Pt5S4 (space group P2_1/c, monoclinic) / DFT-PBEsol / electronic DOS in a window of about ±0.4 eV centered on the Fermi energy 0.310 states/eV per atom